First-principles data

- tetragonal Ag₅FCl₄ (space group I4/mmm), +2% biaxial strain parallel to (100): PBEsol energy relative to the unstrained cell 2.352 meV/atom, mean in-plane stress, positive in tension 0.963 GPa
- tetragonal CdSnSb₂ (space group I4̄2d), (001) biaxial strain, ε∥ = +1.5%, ε⊥ = 0: r²SCAN energy relative to the unstrained cell 4.143 meV/atom, mean in-plane stress, positive in tension 1.322 GPa
- Ga4AlAs5 (space group Cm), +2% uniaxial strain along [010], other dimensions held: GFN1-xTB (tight binding) energy relative to the unstrained cell 2.690 meV/atom, uniaxial stress, positive in tension 1.836 GPa
- CoNbS₄, sheet, uniaxial strain of +1% parallel to the shortest primitive vector: PBE energy relative to the unstrained cell 0.745 meV/atom, uniaxial stress, positive in tension 0.933 N/m
- beta-tridymite silica, uniaxial strain ∥ [0001]: +1.6%: PET-OMAD-S (machine-learned potential) energy relative to the unstrained cell 2.680 meV/atom, uniaxial stress, positive in tension 3.150 GPa
- hexagonal MoNbN₂ (space group P6̄m2), shear strain of +3.38% between the [0001] and [112̄0] directions: PET-MAD-S 1.6 (machine-learned potential) energy relative to the unstrained cell 5.414 meV/atom, shear stress 4.980 GPa
- anhydrite (CaSO4) (space group Cmcm), +0.5% biaxial strain in the (100) plane: PET-OMAD-S (machine-learned potential) energy relative to the unstrained cell 0.316 meV/atom, mean in-plane stress, positive in tension 0.801 GPa
- double perovskite strontium magnesium tungstate (space group I4/m), +2% biaxial strain parallel to (001): PET-OMat-S (machine-learned potential) energy relative to the unstrained cell 6.635 meV/atom, mean in-plane stress, positive in tension 3.984 GPa
- Ni3Au (space group Imm2), +1.5% biaxial strain in the (010) plane, other dimensions held: EAM (force field) energy relative to the unstrained cell 5.188 meV/atom, mean in-plane stress, positive in tension 4.161 GPa
- W2MoSi6 (space group C222), +3% biaxial strain in the (001) plane: PBE energy relative to the unstrained cell 27.55 meV/atom, mean in-plane stress, positive in tension 10.28 GPa
- tetragonal ordered LuSc₀.₅In₀.₅N₂ (space group I4̄m2), -1.5% biaxial strain parallel to (110): PBEsol energy relative to the unstrained cell 7.890 meV/atom, mean in-plane stress, positive in tension -6.462 GPa
- tetragonal ordered SnS₀.₂Te₀.₈ (space group I4/mmm), +1% biaxial strain parallel to (001): PET-OMAD-S (machine-learned potential) energy relative to the unstrained cell 2.186 meV/atom, mean in-plane stress, positive in tension 1.167 GPa
- hexagonal strontium digallide (SrGa₂) (space group P6/mmm), uniaxial strain ∥ [11̄00]: -3%: r²SCAN (remark: doubtful) energy relative to the unstrained cell 10.03 meV/atom
- ScBiSb₂Se₂Te₄, sheet, +3% uniaxial strain along the shortest lattice vector, other dimensions fixed: PET-MAD-S 1.6+D3(BJ) (machine-learned potential) energy relative to the unstrained cell 4.784 meV/atom, uniaxial stress, positive in tension 1.620 N/m
- orthorhombic Ru₃IrO₈ (space group Cmmm), -2% biaxial strain parallel to (010): GFN1-xTB (tight binding) energy relative to the unstrained cell 8.518 meV/atom, mean in-plane stress, positive in tension -6.151 GPa
- tetragonal ordered ZnSe₀.₅S₀.₅ (space group P4̄m2), +1% biaxial strain parallel to (001): PBEsol energy relative to the unstrained cell 0.937 meV/atom, mean in-plane stress, positive in tension 0.795 GPa